Computed values

| compound | case | functional | remark | result |
|---|---|---|---|---|
| hydroxylated monoclinic HfO2(-111), with 2.3 terminal OH and 2.3 bridging OH per nm² | Cl atom (bonded to Ge; accepting an H bond from O; one of 3 alike) of intact adsorbed GeCl4, coverage 0.76 per nm² | r²SCAN+rVV10 | at best metastable, as a reacted form is lower | d(Cl–Ge) 2.26 Å; H···acceptor distance of the hydrogen bond accepted from O 2.06 Å; height z (z = 0 at the top heavy atom of the adsorbate-free surface) 1.2 Å |
| a-SiO₂ with OH coverage of 4.1 nm⁻² | Cl atom (in Cl2Ge; bonded to Ge; one of 2 alike) of the adsorbed product of the step O-H* + O-GeCl3* → (O)2GeCl2* + HCl (earlier: GeCl4 binds at O-H and loses Cl as HCl), coverage 0.69 per nm² | r²SCAN+rVV10 | one small patch, and a learned potential made the glass; the surface is metastable, as it has a lower form; the product may have lower forms | d(Cl–Ge) 2.11 Å; height z (z = 0 at the top heavy atom of the adsorbate-free surface) -0.7 Å |